DFT results

CsSbBr6 (C2/m), 121Sb Mössbauer spectrum by r2SCAN+rVV10 → isomer shift at Sb nuclei (InSb standard) 2.63 mm/s, Sb quadrupole coupling constant -1.17 mm/s, EFG Vzz (Sb) 2.68 ×10²¹ V/m², Sb-site field-gradient asymmetry parameter 0.10
AgAs₁₅ (#2) by r2SCAN+rVV10 → computed smallest direct gap 1.02 eV
VNiO₃ (#2) by r2SCAN+U → B0 198 GPa
VNb₆Ti (#65) by DFT (r2SCAN) → V/N 17.5 Å^3/atom
CdMgRb₂Cl₆ (#166) by r2SCAN+rVV10 shifted to the HSE06 gap → ordinary refractive index at 589 nm 1.71, c-axis refractive index at 589 nm 1.72
Ga₄Mg₄Ba₃ (#71) by DFT (r2SCAN) → Js 0.015 T, spin polarization at the Fermi level 26 %
La3AgGa3Ge2 (P-62m) by DFT (r2SCAN) → volume-normalized absorption cross section of a small nanosphere in water (400–700 nm) 13 μm²/μm³, volume-normalized absorption cross section of a small nanosphere in water (700–1350 nm) 4.1 μm²/μm³
Sc₈Ge₃Te₄Se (#166) by DFT (r2SCAN) → Fermi-level DOS projected onto Sc 3d orbitals (per eV per Sc atom) 0.55, Fermi-level DOS projected onto Ge 4s orbitals (per eV per Ge atom) 0.002, Fermi-level DOS projected onto Ge 4p orbitals (per eV per Ge atom) 0.061, Fermi-level DOS projected onto Te 5s orbitals (per eV per Te atom) 0.001, Fermi-level DOS projected onto Te 5p orbitals (per eV per Te atom) 0.056, Fermi-level DOS projected onto Se 4p orbitals (per eV per Se atom) 0.031
Ga₃IrSr₂ (#194) by DFT (r2SCAN) → Im ε_inter at ħω = 0.5 eV 43, Im ε_inter at ħω = 0.75 eV 29, Im ε_inter at ħω = 1 eV 27, Im ε_inter at ħω = 1.25 eV 23, Im ε_inter at ħω = 1.5 eV 17, Im ε_inter at ħω = 2 eV 17
Ti3GaH (Pm-3m) by DFT (r2SCAN) → Re(ε) at 633 nm -3.1, ε″(633 nm) 17
Ag₅Ca₄Si₃ (#8) by DFT (r2SCAN) → DOS at the Fermi level 0.34 per eV per atom
InBiO₃ (#161) by r2SCAN shifted to the HSE06 gap → photon energy hν at the 1 per micron onset of direct absorption 4.43 eV, computed offset of the absorption onset above the band gap 0.18 eV, photon energy hν at the 10 per micron onset of direct absorption 4.46 eV, coefficient of direct absorption for 589 nm light 0.00 per μm, maximum theoretical PV efficiency for a 0.5-micrometer-thick absorber (direct absorption only) 0.0 %
SnRu₂NiSc₄ (#166) by DFT (r2SCAN) → absorptive part ε2 of the interband dielectric function averaged from 800 to 2500 nm 41
RuAgCl₆ (#148) by DFT (r2SCAN) → mean local plus induced spin moment per Ru atom 3 μB
RhNiO₄ (#10) by r2SCAN+U → Im ε_inter at ħω = 0.5 eV 15, Im ε_inter at ħω = 0.75 eV 22, Im ε_inter at ħω = 1 eV 22, Im ε_inter at ħω = 1.25 eV 21, Im ε_inter at ħω = 1.5 eV 17, Im ε_inter at ħω = 2 eV 10
GaMoRh₂ (#123) by DFT (r2SCAN) → Ga 4p electron count per atom (filled states) 2.2, gallium 4p band centre (filled states only, Fermi level at zero) -4.67 eV
YNi3As2 (P-3m1) by DFT (r2SCAN) → ρλ along the worst axis 15.0 ×10⁻¹⁶ Ω m²
MgScSb (#129) by DFT (r2SCAN) → absorptive part ε2 of the interband dielectric function averaged from 800 to 2500 nm 7.2
AlPd₈Ge₂ (#12) by DFT (r2SCAN) → Im ε_inter at ħω = 0.5 eV 79, Im ε_inter at ħω = 0.75 eV 47, Im ε_inter at ħω = 1 eV 29, Im ε_inter at ħω = 1.25 eV 20, Im ε_inter at ħω = 1.5 eV 20, Im ε_inter at ħω = 2 eV 18
AlBiO₃ (#14) by DFT (r2SCAN) → O 2p electron count per atom (filled states) 5.1, VBM-referenced center of mass of the occupied O 2p partial DOS -2.75 eV
UTl₂LiS₄ (#10) by hybrid DFT (HSE06) → computed electronic band gap 1.65 eV
IrNb15S32 (P1) by r2SCAN+rVV10 → minimum niobium–sulfur bond distance d_min 2.33 angstrom, minimum iridium–sulfur bond distance d_min 2.39 angstrom
Co2Al5 (P63/mmc) by DFT (r2SCAN) → G-modulus 94.7 GPa, Young's modulus 231 GPa, Poisson's ratio ν 0.22, crystal density 4.45 g/cm³, bulk modulus under hydrostatic loading 139 GPa, universal anisotropic index 0.09; vs measured: density = 4.329 g/cm³ (X-ray)
In₂PtBa (#63) by DFT (r2SCAN) → bare intraband plasma frequency ħω_p 3.78 eV, minimum unscreened plasma energy over polarizations 3.48 eV, energy of the lowest-lying plasmon 10.33 eV, plasmonic FOM (−Re ε/Im ε) at 633 nm 0.18, percentage of solar radiation absorbed by an opaque slab 43 %, T_vis of a 10 nm film 30 %
Cu₂AgTeSe (#11) by DFT (r2SCAN) → volume-normalized absorption cross section of a small nanosphere in water (400–700 nm) 6.8 μm²/μm³, volume-normalized absorption cross section of a small nanosphere in water (700–1350 nm) 19 μm²/μm³
ZnAu₃Ba₂Ge₄ (#115) by DFT (r2SCAN) → ρλ along the worst axis 43.6 ×10⁻¹⁶ Ω m²
GaMg₂ (#190) by DFT (r2SCAN) → minimum magnesium–gallium bond distance d_min 2.75 angstrom
C9H14Br2O2 (P-1) by r2SCAN+SOC → valence-band spin-splitting energy 0.00 meV, valence-band spin-splitting constant 0.00 eV Å, conduction-band spin splitting 0.00 meV, conduction-band spin-splitting constant α 0.00 eV Å
Cs2Ag2BaCl6 (C2/m) by r2SCAN+rVV10 shifted to the HSE06 gap → photon energy hν at the 1 per micron onset of direct absorption 4.81 eV, computed offset of the absorption onset above the band gap 0.37 eV, photon energy hν at the 10 per micron onset of direct absorption 5.55 eV, coefficient of direct absorption for 589 nm light 0.00 per μm, maximum theoretical PV efficiency for a 0.5-micrometer-thick absorber (direct absorption only) 0.0 %
Zn₉Au₄Ti₁₁ (#65) by DFT (r2SCAN) → Js 0.053 T, spin polarization at the Fermi level 12 %
MgScZrS4 (Imma) by DFT (r2SCAN) → volume-normalized absorption cross section of a small nanosphere in water (400–700 nm) 1.8 μm²/μm³, volume-normalized absorption cross section of a small nanosphere in water (700–1350 nm) 13 μm²/μm³
U₂NaK₃Se₆ (#12) by r2SCAN+rVV10 → minimum uranium–selenium bond distance d_min 2.85 angstrom, minimum sodium–selenium bond distance d_min 3.03 angstrom, minimum potassium–selenium bond distance d_min 3.19 angstrom